First-principles data

Q: What does RPBE give for the Σ17 (223)[1-10] symmetric tilt grain boundary in bcc W (remark: the same calculation in r2SCAN missed its lab check)?
A: The grain boundary energy is 2.176 J/m².

Task: estimate the r2SCAN-D4/SMD//B3LYP-D4 result for the aqueous cleavage of the Al-N bond of Al(OH)2(H2O)-NHAl(OH)2(H2O) (a cluster model of AlN) by H2O2 (keeping its O-O bond) (3 further explicit waters, etchant at 1 mol/L, a path on which the metal first binds the new group) (remark: this method missed its lab check; the change with temperature is unreliable; the metal has fewer neighbors than in many solids, so may react far more easily than its film; the metal may hold too few waters; ωB97M-V's barriers on metals are below measured ones; forms with a further bridge, which can be much lower, were left out).
Answer: log10 of the Eyring rate per bond in s⁻¹ (80 °C, 1 mol/L of etchant) 4.3

Q: What does PBEsol on rescaled r2SCAN geometries give for a free-standing 0.44 nm diameter [110] nanowire of RhSi (P213) (8 atoms per repeat, as Rh4Si4) (remark: not checked against measurements; partly reconstructed from the ideal cut)?
A: The excess energy over the bulk crystal (0 K) is 1.615 eV/atom and the excess energy per nominal surface area (0 K) is 2.25 J/m².

Task: estimate the harmonic transition-state theory on optB88-vdW//rev-vdW-DF2 result for *COOH → *COH + *O over Rh(211) (remark: the same calculation in rev-vdW-DF2 missed its lab check on barriers).
Answer: log10 of the forward rate constant in s⁻¹ (200 °C) -1.8, log10 of the forward rate constant in s⁻¹ (300 °C) 0.7, log10 of the forward rate constant in s⁻¹ (400 °C) 2.4 and log10 of the backward rate constant in s⁻¹ (300 °C, per site at unit coverages) 0.6

Task: estimate the HISS result for interstitial H in amorphous InGaZnO4 (cooling rate of 270 × 10¹² K/s) (168-atom model no. 5) (remark: a learned potential made the glass; not checked against measurements).
Answer: transition level below conduction band (+1/-1, between each charge's most stable site, counting only the hydride at -1) -0.28 eV and transition level below conduction band (+1/-1, between each charge's most stable site) 0.36 eV

Q: What does transition-state theory on PBE0-D3(BJ) give for the gas-phase reaction Hf(NEtMe)(OMe)3 → Hf(NHMe)(OMe)3 + C2H4 (remark: not checked against measurements)?
A: The log10 of the high-pressure rate constant in s⁻¹ (200 °C) is -17.7, the log10 of the high-pressure rate constant in s⁻¹ (300 °C) is -12.3 and the log10 of the high-pressure rate constant in s⁻¹ (400 °C) is -8.5.

Task: estimate the ωB97M-V//PBE0-D3(BJ) result for the gas-phase reaction Ni(dmap)2 → Ni(dmap) + dmap (dmap: 1-dimethylamino-2-propoxide) (remark: not checked against measurements; unsure, as CCSD(T) disagrees; a ground state's spin is unsure).
Answer: reaction enthalpy at 298 K 438.6 kJ/mol

Task: estimate the r2SCAN+rVV10 result for the removal of one surface atom as H2O(g) on rearranged, initially bare monoclinic HfO2(001) surface at an adsorbed HF coverage of 8.5 nm⁻² (1.05 nm² surface cell) (remark: not checked against measurements; a rebuilt layer, which a real surface needn't reach; an upper bound).
Answer: removal energy (at the easiest site found, with any ligands taken from the surface) 1.01 eV

Q: What does LC-ωPBE-D3(BJ)/SMD//B3LYP-D4 with no outer waters give for the aqueous equilibrium [Cu(H2O)4]⁺ + CH3O3S⁻ ⇌ [Cu(CH3O3S)(H2O)3] + H2O (ligand, in any protonation state: methanesulfonate) (remark: the same calculation in ωB97M-V/SMD missed its lab check; the method's mean absolute error on like measurements is 8.8 log units)?
A: The log10 of the binding constant at 25 °C is 0.2.

Q: What does HSE give for chromium on a lattice site (Cr_Si) in Si (M_tot = 2 μ_B at q = 0, M_tot = 3 μ_B at q = -1) (remark: may be a broken-symmetry spin state; such energies were too low in their lab check)?
A: The vertical emission energy if radiative (electron capture at charge 0) is 0.12 eV, the vertical photoionization energy (electron release from charge -1) is 0.42 eV, the vertical emission energy if radiative (hole capture at charge -1) is 0.72 eV and the vertical photoionization energy (hole release from charge 0) is 1.02 eV.

Task: estimate the HSE result for a vacancy of In in CuAu-I ordered InGaAs2 (P-4m2) (an ordered alloy, in its lowest form at each charge) (remark: not checked against measurements).
Answer: change in formation energy at a hydrostatic volume change of -1.5% (charge 0) -121 meV, change in formation energy at a hydrostatic volume change of +1.5% (charge 0) 89 meV, change in formation energy at +2% biaxial strain in the (001) plane (charge 0) 217 meV, change in formation energy at -1% strain under uniaxial stress along [100] of the tetragonal cell in the most favourable orientation (charge 0) -84 meV and change in formation energy at +1% strain under uniaxial stress along [100] of the tetragonal cell in the most favourable orientation (charge 0) 56 meV

Task: estimate the a collision-limit estimate on CCSD(T)//PBE0-D3(BJ) result for the gas-phase reaction AlCl2(NHMe) → AlCl2 + NHMe (remark: not checked against measurements).
Answer: log10 of an upper bound on the high-pressure rate constant in s⁻¹ (200 °C) -27.2, log10 of an upper bound on the high-pressure rate constant in s⁻¹ (300 °C) -19.2 and log10 of an upper bound on the high-pressure rate constant in s⁻¹ (400 °C) -13.6